| formula | space group | case | functional | remark | result |
|---|---|---|---|---|---|
| CaAs | P6̄2m | mobile electrons | r2SCAN + spin-orbit coupling | The undoped crystal's own electrons and holes change the coefficient by 10 μV/K or more up to 10¹⁹ per cm³ at 300 K, up to 10²⁰ at 600 K and up to 10²⁰ at 900 K, and the second set's often at heavier doping and lower temperature too. Those values hang on the gap, and on giving electrons and holes the same relaxation time. r2SCAN can close a real gap. HSE06 gives these bands a gap of 0.27 eV | Seebeck coefficient S at T = 600 K and doping concentration 1e+18 cm⁻³ -145 uV/K; Seebeck coefficient S at T = 600 K and doping concentration 1e+19 cm⁻³ -162 uV/K; Seebeck coefficient S at T = 600 K and doping concentration 1e+20 cm⁻³ -177 uV/K; Seebeck coefficient S at T = 600 K and doping concentration 1e+21 cm⁻³ -75 uV/K |
| Ca₄LuO(BO₃)₃ | Cm | mobile electrons | r2SCAN + spin-orbit coupling | - | Seebeck coefficient S at T = 600 K and doping concentration 1e+18 cm⁻³ -528 uV/K; Seebeck coefficient S at T = 600 K and doping concentration 1e+19 cm⁻³ -332 uV/K; Seebeck coefficient S at T = 600 K and doping concentration 1e+20 cm⁻³ -154 uV/K; Seebeck coefficient S at T = 600 K and doping concentration 1e+21 cm⁻³ -47 uV/K |
| LaAgO₂ | R3̄m | holes | r2SCAN + spin-orbit coupling | - | Seebeck coefficient S at T = 600 K and doping concentration 1e+18 cm⁻³ 859 uV/K; Seebeck coefficient S at T = 600 K and doping concentration 1e+19 cm⁻³ 661 uV/K; Seebeck coefficient S at T = 600 K and doping concentration 1e+20 cm⁻³ 464 uV/K; Seebeck coefficient S at T = 600 K and doping concentration 1e+21 cm⁻³ 270 uV/K |
| LiSr₂SiO₄F | P2₁/m | holes | HSE06 + spin-orbit coupling | - | Seebeck coefficient S at T = 600 K and doping concentration 1e+18 cm⁻³ 754 uV/K; Seebeck coefficient S at T = 600 K and doping concentration 1e+19 cm⁻³ 556 uV/K; Seebeck coefficient S at T = 600 K and doping concentration 1e+20 cm⁻³ 359 uV/K; Seebeck coefficient S at T = 600 K and doping concentration 1e+21 cm⁻³ 173 uV/K |
| YNbN₂ | P6₃/mmc | mobile electrons | HSE06 + spin-orbit coupling | - | Seebeck coefficient S at T = 600 K and doping concentration 1e+18 cm⁻³ -167 uV/K; Seebeck coefficient S at T = 600 K and doping concentration 1e+19 cm⁻³ -351 uV/K; Seebeck coefficient S at T = 600 K and doping concentration 1e+20 cm⁻³ -177 uV/K; Seebeck coefficient S at T = 600 K and doping concentration 1e+21 cm⁻³ -68 uV/K |
| Rb₄CaBr₆ | R3̄c | mobile electrons | HSE06 + spin-orbit coupling | - | Seebeck coefficient S at T = 600 K and doping concentration 1e+18 cm⁻³ -453 uV/K; Seebeck coefficient S at T = 600 K and doping concentration 1e+19 cm⁻³ -259 uV/K; Seebeck coefficient S at T = 600 K and doping concentration 1e+20 cm⁻³ -98 uV/K |
| Pt₅InAs | P4/mmm | mobile electrons | r2SCAN + spin-orbit coupling | The undoped crystal's own electrons and holes change the coefficient by 10 μV/K or more up to 10²¹ per cm³ at 300 K, up to 10²¹ at 600 K and up to 10²¹ at 900 K, and the second set's often at heavier doping and lower temperature too. Those values hang on the overlap, and on giving electrons and holes the same relaxation time. r2SCAN can close a real gap. HSE06 gives these bands no gap | Seebeck coefficient S at T = 600 K and doping concentration 1e+18 cm⁻³ -5 uV/K; Seebeck coefficient S at T = 600 K and doping concentration 1e+19 cm⁻³ -5 uV/K; Seebeck coefficient S at T = 600 K and doping concentration 1e+20 cm⁻³ -6 uV/K; Seebeck coefficient S at T = 600 K and doping concentration 1e+21 cm⁻³ -17 uV/K |
| BaB2S4 | Cc | holes | r2SCAN + spin-orbit coupling | - | Seebeck coefficient S at T = 600 K and doping concentration 1e+18 cm⁻³ 780 uV/K; Seebeck coefficient S at T = 600 K and doping concentration 1e+19 cm⁻³ 582 uV/K; Seebeck coefficient S at T = 600 K and doping concentration 1e+20 cm⁻³ 384 uV/K; Seebeck coefficient S at T = 600 K and doping concentration 1e+21 cm⁻³ 189 uV/K |
| Cu2MgSnTe4 | I-4 | electrons | HSE06 + spin-orbit coupling | - | Seebeck coefficient S at T = 600 K and doping concentration 1e+18 cm⁻³ -469 uV/K; Seebeck coefficient S at T = 600 K and doping concentration 1e+19 cm⁻³ -298 uV/K; Seebeck coefficient S at T = 600 K and doping concentration 1e+20 cm⁻³ -134 uV/K; Seebeck coefficient S at T = 600 K and doping concentration 1e+21 cm⁻³ -60 uV/K |
| CsCuO | Cmcm | mobile electrons | r2SCAN + spin-orbit coupling | The undoped crystal's own electrons and holes change the coefficient by 10 μV/K or more up to 10¹⁸ per cm³ at 900 K, and the second set's often at heavier doping and lower temperature too. Those values hang on the gap, and on giving electrons and holes the same relaxation time. r2SCAN usually makes a gap too narrow. HSE06 gives these bands a gap of 2.20 eV | Seebeck coefficient S at T = 600 K and doping concentration 1e+18 cm⁻³ -632 uV/K; Seebeck coefficient S at T = 600 K and doping concentration 1e+19 cm⁻³ -434 uV/K; Seebeck coefficient S at T = 600 K and doping concentration 1e+20 cm⁻³ -242 uV/K; Seebeck coefficient S at T = 600 K and doping concentration 1e+21 cm⁻³ -83 uV/K |
| LiSrN | P4₂/mmc | mobile electrons | r2SCAN + spin-orbit coupling | The undoped crystal's own electrons and holes change the coefficient by 10 μV/K or more up to 10¹⁸ per cm³ at 900 K, and the second set's often at heavier doping and lower temperature too. Those values hang on the gap, and on giving electrons and holes the same relaxation time. r2SCAN usually makes a gap too narrow. HSE06 gives these bands a gap of 1.14 eV | Seebeck coefficient S at T = 600 K and doping concentration 1e+18 cm⁻³ -417 uV/K; Seebeck coefficient S at T = 600 K and doping concentration 1e+19 cm⁻³ -229 uV/K; Seebeck coefficient S at T = 600 K and doping concentration 1e+20 cm⁻³ -81 uV/K |
| Ti3Ni4Bi2Sb2 | I-42m | holes | HSE06 + spin-orbit coupling | - | Seebeck coefficient S at T = 600 K and doping concentration 1e+18 cm⁻³ 505 uV/K; Seebeck coefficient S at T = 600 K and doping concentration 1e+19 cm⁻³ 431 uV/K; Seebeck coefficient S at T = 600 K and doping concentration 1e+20 cm⁻³ 238 uV/K; Seebeck coefficient S at T = 600 K and doping concentration 1e+21 cm⁻³ 95 uV/K |
| SO₃ | P2₁/c | holes | r2SCAN + spin-orbit coupling | - | Seebeck coefficient S at T = 600 K and doping concentration 1e+18 cm⁻³ 783 uV/K; Seebeck coefficient S at T = 600 K and doping concentration 1e+19 cm⁻³ 584 uV/K; Seebeck coefficient S at T = 600 K and doping concentration 1e+20 cm⁻³ 387 uV/K; Seebeck coefficient S at T = 600 K and doping concentration 1e+21 cm⁻³ 197 uV/K |
| KLaFe(CN)₆ | P3̄1c | mobile electrons | r2SCAN + spin-orbit coupling | The electrons are so heavy that they may hop rather than move in bands, which the calculation assumes | Seebeck coefficient S at T = 600 K and doping concentration 1e+18 cm⁻³ -880 uV/K; Seebeck coefficient S at T = 600 K and doping concentration 1e+19 cm⁻³ -682 uV/K; Seebeck coefficient S at T = 600 K and doping concentration 1e+20 cm⁻³ -484 uV/K; Seebeck coefficient S at T = 600 K and doping concentration 1e+21 cm⁻³ -283 uV/K |
| Mg₂ZnP₂ | P3m1 | holes | HSE06 + spin-orbit coupling | - | Seebeck coefficient S at T = 600 K and doping concentration 1e+18 cm⁻³ 570 uV/K; Seebeck coefficient S at T = 600 K and doping concentration 1e+19 cm⁻³ 375 uV/K; Seebeck coefficient S at T = 600 K and doping concentration 1e+20 cm⁻³ 203 uV/K; Seebeck coefficient S at T = 600 K and doping concentration 1e+21 cm⁻³ 95 uV/K |
| Hf(CN2)2 | Pbcn | electrons | r2SCAN + spin-orbit coupling | - | Seebeck coefficient S at T = 600 K and doping concentration 1e+18 cm⁻³ -676 uV/K; Seebeck coefficient S at T = 600 K and doping concentration 1e+19 cm⁻³ -479 uV/K; Seebeck coefficient S at T = 600 K and doping concentration 1e+20 cm⁻³ -290 uV/K; Seebeck coefficient S at T = 600 K and doping concentration 1e+21 cm⁻³ -139 uV/K |
| BaSnS2 | P21/c | electrons | HSE06 + spin-orbit coupling | - | Seebeck coefficient S at T = 600 K and doping concentration 1e+18 cm⁻³ -625 uV/K; Seebeck coefficient S at T = 600 K and doping concentration 1e+19 cm⁻³ -427 uV/K; Seebeck coefficient S at T = 600 K and doping concentration 1e+20 cm⁻³ -237 uV/K; Seebeck coefficient S at T = 600 K and doping concentration 1e+21 cm⁻³ -80 uV/K |
| BaIn₂ | Imma | holes | HSE06 + spin-orbit coupling | - | Seebeck coefficient S at T = 600 K and doping concentration 1e+18 cm⁻³ 2 uV/K; Seebeck coefficient S at T = 600 K and doping concentration 1e+19 cm⁻³ 2 uV/K; Seebeck coefficient S at T = 600 K and doping concentration 1e+20 cm⁻³ 4 uV/K; Seebeck coefficient S at T = 600 K and doping concentration 1e+21 cm⁻³ 15 uV/K |
| ordered BeGeAs₀.₅P₁.₅ | C2 | mobile electrons | HSE06 + spin-orbit coupling | - | Seebeck coefficient S at T = 600 K and doping concentration 1e+18 cm⁻³ -547 uV/K; Seebeck coefficient S at T = 600 K and doping concentration 1e+19 cm⁻³ -352 uV/K; Seebeck coefficient S at T = 600 K and doping concentration 1e+20 cm⁻³ -177 uV/K; Seebeck coefficient S at T = 600 K and doping concentration 1e+21 cm⁻³ -74 uV/K |
| CsCl-type RuSi | - | mobile electrons | HSE06 + spin-orbit coupling | - | Seebeck coefficient S at T = 600 K and doping concentration 1e+18 cm⁻³ -13 uV/K; Seebeck coefficient S at T = 600 K and doping concentration 1e+19 cm⁻³ -13 uV/K; Seebeck coefficient S at T = 600 K and doping concentration 1e+20 cm⁻³ -13 uV/K; Seebeck coefficient S at T = 600 K and doping concentration 1e+21 cm⁻³ -6 uV/K |
| BaNb2V2O11 | R-3m | electrons | r2SCAN + spin-orbit coupling | - | Seebeck coefficient S at T = 600 K and doping concentration 1e+18 cm⁻³ -661 uV/K; Seebeck coefficient S at T = 600 K and doping concentration 1e+19 cm⁻³ -464 uV/K; Seebeck coefficient S at T = 600 K and doping concentration 1e+20 cm⁻³ -277 uV/K; Seebeck coefficient S at T = 600 K and doping concentration 1e+21 cm⁻³ -130 uV/K |
| hexagonal ZnIn₂S₄ | P3̄m1 | mobile electrons | r2SCAN + spin-orbit coupling | The undoped crystal's own electrons and holes change the coefficient by 10 μV/K or more up to 10¹⁸ per cm³ at 600 K and up to 10¹⁹ at 900 K, and the second set's often at heavier doping and lower temperature too. Those values hang on the gap, and on giving electrons and holes the same relaxation time. r2SCAN usually makes a gap too narrow. HSE06 gives these bands a gap of 1.00 eV | Seebeck coefficient S at T = 600 K and doping concentration 1e+18 cm⁻³ -366 uV/K; Seebeck coefficient S at T = 600 K and doping concentration 1e+19 cm⁻³ -213 uV/K; Seebeck coefficient S at T = 600 K and doping concentration 1e+20 cm⁻³ -60 uV/K |
| Ag₂S | Cmcm | holes | HSE06 + spin-orbit coupling | - | Seebeck coefficient S at T = 600 K and doping concentration 1e+18 cm⁻³ 716 uV/K; Seebeck coefficient S at T = 600 K and doping concentration 1e+19 cm⁻³ 518 uV/K; Seebeck coefficient S at T = 600 K and doping concentration 1e+20 cm⁻³ 322 uV/K; Seebeck coefficient S at T = 600 K and doping concentration 1e+21 cm⁻³ 145 uV/K |
| Ta2W2O11 | R-3m | holes | r2SCAN + spin-orbit coupling | - | Seebeck coefficient S at T = 600 K and doping concentration 1e+18 cm⁻³ 838 uV/K; Seebeck coefficient S at T = 600 K and doping concentration 1e+19 cm⁻³ 640 uV/K; Seebeck coefficient S at T = 600 K and doping concentration 1e+20 cm⁻³ 441 uV/K; Seebeck coefficient S at T = 600 K and doping concentration 1e+21 cm⁻³ 241 uV/K |
| SrTeS₂ | C2/c | holes | HSE06 + spin-orbit coupling | - | Seebeck coefficient S at T = 600 K and doping concentration 1e+18 cm⁻³ 765 uV/K; Seebeck coefficient S at T = 600 K and doping concentration 1e+19 cm⁻³ 567 uV/K; Seebeck coefficient S at T = 600 K and doping concentration 1e+20 cm⁻³ 368 uV/K; Seebeck coefficient S at T = 600 K and doping concentration 1e+21 cm⁻³ 168 uV/K |
| olivine-type Ca₂GeS₄ | - | mobile electrons | HSE06 + spin-orbit coupling | - | Seebeck coefficient S at T = 600 K and doping concentration 1e+18 cm⁻³ -652 uV/K; Seebeck coefficient S at T = 600 K and doping concentration 1e+19 cm⁻³ -454 uV/K; Seebeck coefficient S at T = 600 K and doping concentration 1e+20 cm⁻³ -258 uV/K; Seebeck coefficient S at T = 600 K and doping concentration 1e+21 cm⁻³ -83 uV/K |
| RuGa₂ | Fddd | holes | HSE06 + spin-orbit coupling | - | Seebeck coefficient S at T = 600 K and doping concentration 1e+18 cm⁻³ 376 uV/K; Seebeck coefficient S at T = 600 K and doping concentration 1e+19 cm⁻³ 202 uV/K; Seebeck coefficient S at T = 600 K and doping concentration 1e+20 cm⁻³ 96 uV/K |
| MgSc2HfO6 | R3 | electrons | r2SCAN + spin-orbit coupling | - | Seebeck coefficient S at T = 600 K and doping concentration 1e+18 cm⁻³ -869 uV/K; Seebeck coefficient S at T = 600 K and doping concentration 1e+19 cm⁻³ -671 uV/K; Seebeck coefficient S at T = 600 K and doping concentration 1e+20 cm⁻³ -473 uV/K; Seebeck coefficient S at T = 600 K and doping concentration 1e+21 cm⁻³ -275 uV/K |
| montroydite (HgO) | Pnma | electrons | HSE06 + spin-orbit coupling | - | Seebeck coefficient S at T = 600 K and doping concentration 1e+18 cm⁻³ -641 uV/K; Seebeck coefficient S at T = 600 K and doping concentration 1e+19 cm⁻³ -443 uV/K; Seebeck coefficient S at T = 600 K and doping concentration 1e+20 cm⁻³ -245 uV/K; Seebeck coefficient S at T = 600 K and doping concentration 1e+21 cm⁻³ -66 uV/K |
| Ba2Ca(PO4)2 | C2/m | electrons | HSE06 + spin-orbit coupling | - | Seebeck coefficient S at T = 600 K and doping concentration 1e+18 cm⁻³ -533 uV/K; Seebeck coefficient S at T = 600 K and doping concentration 1e+19 cm⁻³ -336 uV/K; Seebeck coefficient S at T = 600 K and doping concentration 1e+20 cm⁻³ -155 uV/K; Seebeck coefficient S at T = 600 K and doping concentration 1e+21 cm⁻³ -45 uV/K |
| HoNbO4 | C2/c | electrons | r2SCAN + spin-orbit coupling | - | Seebeck coefficient S at T = 600 K and doping concentration 1e+18 cm⁻³ -765 uV/K; Seebeck coefficient S at T = 600 K and doping concentration 1e+19 cm⁻³ -567 uV/K; Seebeck coefficient S at T = 600 K and doping concentration 1e+20 cm⁻³ -370 uV/K; Seebeck coefficient S at T = 600 K and doping concentration 1e+21 cm⁻³ -185 uV/K |
| BaZrO₃ | Imma | mobile electrons | HSE06 + spin-orbit coupling | - | Seebeck coefficient S at T = 600 K and doping concentration 1e+18 cm⁻³ -627 uV/K; Seebeck coefficient S at T = 600 K and doping concentration 1e+19 cm⁻³ -430 uV/K; Seebeck coefficient S at T = 600 K and doping concentration 1e+20 cm⁻³ -241 uV/K; Seebeck coefficient S at T = 600 K and doping concentration 1e+21 cm⁻³ -92 uV/K |